First-principles data

| Formula | Space group | Case | Theory | Remark | Result |
|---|---|---|---|---|---|
| ordered Rb0.5Li0.5Br | Cmcm | holes | HSE06+SOC | - | highest power factor over relaxation time (300 K) 19 ×10¹⁰ W/(m K² s); highest power factor over relaxation time (600 K) 30 ×10¹⁰ W/(m K² s); highest power factor over relaxation time (900 K) 34 ×10¹⁰ W/(m K² s) |
| HoVO3 | Pnma | - | r2SCAN+U | - | rms displacement at 298 K (O, a) 0.070 Å; rms displacement at 298 K (O, b) 0.075 Å; rms displacement at 298 K (O, c) 0.074 Å |
| ZnCuYP2 | P3m1 | - | r2SCAN | - | nearest neighbours (Cu–P) 2.38 Å; nearest neighbours (Zn–P) 2.40 Å; nearest neighbours (Y–P) 2.78 Å |
| BaXe5F22As2 | Fmmm | - | r2SCAN | without LO-TO splitting | highest zone-center phonon frequency 694 cm-1 |
| ZnC4N2H4I2 | P21/m | holes | r2SCAN+SOC | - | Seebeck coefficient at 900 K (doping 1e+18 per cm³) 770 μV/K; Seebeck coefficient at 900 K (doping 1e+19 per cm³) 572 μV/K; Seebeck coefficient at 900 K (doping 1e+20 per cm³) 374 μV/K; Seebeck coefficient at 900 K (doping 1e+21 per cm³) 172 μV/K |
| VSmO3 | Pnma | - | r2SCAN+U | without LO-TO splitting | highest zone-center phonon frequency 702 cm-1 |
| RuYCaSrO6 | Pc | at T = 300 K | r2SCAN | - | median free path (heat carriers) 32 nm; median speed (heat carriers) 3.5 km/s; median lifetime (heat carriers) 7.1 ps |
| SmPO4 | P21/c | - | HSE06 | - | electronic permittivity 3.18; refractive index 1.78; birefringence 0.063; reflectance below the gap 0.079; electronic polarisability 7.16 Å³ per formula unit |